formula	symmetry	method	result
Y$_{2}$Co	C2/m, No. 12	r2SCAN meta-GGA	ρ × λ (worst axis) 59.7 ×10⁻¹⁶ Ω m²
Ca2PtCuAl4	Amm2	r2SCAN meta-GGA	ρ × λ (worst axis) 18.0 ×10⁻¹⁶ Ω m²
TiRh$_{5}$Al$_{4}$	P4/mmm, No. 123	r2SCAN meta-GGA	ρ × λ (worst axis) 18.6 ×10⁻¹⁶ Ω m²
CaNiSn3	Cmmm	r2SCAN meta-GGA	ρ × λ (worst axis) 57.3 ×10⁻¹⁶ Ω m²
VFe$_{2}$Ni$_{6}$	C2/m, No. 12	r2SCAN meta-GGA	ρ × λ (worst axis) 16.6 ×10⁻¹⁶ Ω m²; transport spin polarisation 38 %
Pd$_{2}$Pt$_{3}$Zn$_{4}$	P$\bar{3}$m1, No. 164	r2SCAN meta-GGA	ρ × λ (worst axis) 18.6 ×10⁻¹⁶ Ω m²
Ti$_{5}$ZnAl$_{2}$	I4/mmm, No. 139	r2SCAN meta-GGA	ρ × λ (worst axis) 27.6 ×10⁻¹⁶ Ω m²; transport spin polarisation 17 %
Ca2Sb3	Pnna	r2SCAN+rVV10	ρ × λ (worst axis) 169 ×10⁻¹⁶ Ω m²
Hf3TaZn2	P4/mmm	r2SCAN meta-GGA	ρ × λ (worst axis) 58.6 ×10⁻¹⁶ Ω m²
ScHf$_{2}$Zr$_{7}$	Immm, No. 71	r2SCAN meta-GGA	ρ × λ (worst axis) 25.8 ×10⁻¹⁶ Ω m²
Nb$_{2}$MnCo$_{9}$	P4/mmm, No. 123	r2SCAN meta-GGA	ρ × λ (worst axis) 23.3 ×10⁻¹⁶ Ω m²; transport spin polarisation -1 %
Fe$_{2}$Rh$_{5}$Zn	I4/mmm, No. 139	r2SCAN meta-GGA	ρ × λ (worst axis) 22.8 ×10⁻¹⁶ Ω m²
V2MnIr2CuAl2	P-4m2	r2SCAN meta-GGA	ρ × λ (worst axis) 34.0 ×10⁻¹⁶ Ω m²
Ta$_{5}$FeRu$_{6}$	Immm, No. 71	r2SCAN meta-GGA	ρ × λ (worst axis) 41.4 ×10⁻¹⁶ Ω m²
Mn2RhPt	I4/mmm	r2SCAN meta-GGA	ρ × λ (worst axis) 14.3 ×10⁻¹⁶ Ω m²
Ba$_{2}$PtZn	Amm2, No. 38	r2SCAN meta-GGA	ρ × λ (worst axis) 33.0 ×10⁻¹⁶ Ω m²